{"compound": "Ge(111), with one H on each top Ge atom", "system": "etch step (*Ge)GeHCl2 → *GeCl + GeHCl(g) (GeHCl leaving), 1.25 nm² cell", "method": "HSE06-D3(BJ)//r²SCAN+rVV10", "remark": "its k-points omit Γ, so the gap may be too wide", "calculated Eg of the thin slab before reaction, surface states included [eV]": 1.82, "vacuum-aligned HOMO level of the starting slab [eV]": -5.32, "E_LUMO (slab, before reaction, vs. vacuum) [eV]": -3.50, "calculated electronic gap of the thin product slab (surface states included, no gas-phase products present) [eV]": 1.82, "slab HOMO energy vs. vacuum after reaction, with any gas-phase product removed [eV]": -5.18, "E_LUMO − E_vac of the slab (after the step, any gaseous product desorbed) [eV]": -3.36}
{"compound": "hydroxylated α-cristobalite SiO₂(101) (single silanols, 4.9 OH/nm²)", "system": "reaction O-H* + Sn(OMe)4 → O-Sn(OMe)3* + MeOH (first ligand exchange), lateral cell size 1.63 nm²", "method": "HSE06-D3(BJ)//r²SCAN+rVV10", "calculated thin-slab Eg including surface states prior to reaction [eV]": 7.75, "vacuum-referenced highest occupied level of the unreacted slab [eV]": -9.20, "pre-reaction slab LUMO (vs. vacuum) [eV]": -1.44, "calculated band gap of the thin slab at the transition state (surface states included) [eV]": 5.45, "calculated final-state band gap Eg of the thin slab (with surface states, without any gas-phase product) [eV]": 5.24, "slab HOMO energy vs. vacuum after reaction (any gas-phase product removed) [eV]": -7.74}